At the r²SCAN+rVV10 level, perovskite-structured GdScO3 ((111) layer biaxially strained by -2%, P21/c space group) (remark: not checked against measurements) shows a CN_eff(Sc) of 6, a Δr_max(Sc) from the ideal site of 0.00 angstrom and a Δr_max(O) from the ideal site of 0.74 angstrom.